Task: estimate the r²SCAN result for an In atom (bonded to 6 O; 3.62 Å from the defect) at an O vacancy holding one H (charge -1; as H on metal; the missing O was bonded to 3 In and 1 Ga; nearest metals Ga at 1.4 Å, In at 2.0 Å, In at 2.5 Å, In at 3.6 Å and Ga at 3.9 Å) in amorphous In-Ga-Zn oxide (In:Ga:Zn = 3:1:1) (remark: not checked against measurements; a learned potential made the glass; metals trap two of the electrons, and in HSE06 such forms are almost never as stable as charge +1; without the cell's charged background, about 0.2 eV higher per unit of positive charge; with the core hole its sign may differ).
Answer: initial-state In 1s binding energy relative to the average for indium in the defect-free film -0.02 eV and change in the atom's initial-state In 1s binding energy on introducing the defect 0.24 eV

Q: What does collision-limit rate theory on ωB97M-V//ωB97X-D3(BJ) give for RhCl(PF3)2 + CH3OH → Rh(CH3O)(PF3)2 + HCl (gas-phase protonolysis) (remark: this method missed its lab check on rates; no saddle was found, and the real rate may be far lower)?
A: The log10 P_rxn per collision (upper limit, 100 °C, high-P limit) is -10.5, the log10 P_rxn per collision (upper limit, 200 °C, high-P limit) is -8.6, the log10 P_rxn per collision (upper limit, 300 °C, high-P limit) is -7.4 and the log10 P_rxn per collision (upper limit, 400 °C, high-P limit) is -6.5.

Task: estimate the r²SCAN result for Hf2Hg [I4/mmm] (r2SCAN structure) (remark: the lattice has imaginary phonons at 295 K in one or more functionals).
Answer: Fermi velocity averaged over the Fermi surface 4.80 ×10⁵ m/s

Task: estimate the ωB97X-D3(BJ) result for gaseous ZrCl(OMe) (name: chloro(methoxo)zirconium) (remark: a ground state's spin is unsure).
Answer: q_Hirshfeld(Zr) 0.48 e, q_Hirshfeld(Cl) -0.28 e, Hirshfeld charge on the methoxy ligand -0.20 e, Hirshfeld spin density on Zr 1.93, Hirshfeld spin density on Cl 0.04 and Hirshfeld ρ_spin(OCH₃) 0.03

Task: estimate the r2SCAN+rVV10 result for a free-standing (100)-oriented anatase TiO2 film (I41/amd, 8 cation layers thick) (2×1 cell, with 2 NH3 taken up on each face per 72 Å² cell).
Answer: mean NH3 uptake energy per molecule, relative to the adsorbate-free film (negative if downhill) -0.910 eV

Task: estimate the r2SCAN+rVV10//rev-vdW-DF2 result for atomic I on Si-terminated PtSi(011) (axes b < a < c) (remark: the same calculation in rev-vdW-DF2 missed its lab check).
Answer: ΔE_ads (negative for stable adsorption) -2.89 eV and reaction energy of formation from gaseous HI and gaseous H2 -1.79 eV

Q: What does RPBE//rev-vdW-DF2 give for the elementary step SiHCH2CHCH2* → CH2CHCH2* + SiH* on Si-terminated IrSi(011) (b < a < c setting) (remark: not checked against measurements)?
A: The reaction energy for separately adsorbed reactants and products is -0.12 eV.

Task: estimate the RPBE//rev-vdW-DF2 result for Hf(N(CH3)2)3Cp(NH) adsorbed on Hf/N-terminated HfN(100) (remark: the same calculation in rev-vdW-DF2 missed its lab check).
Answer: ΔE_f [Hf(s), CH4(g), NH3(g), H2(g) reference] 10.44 eV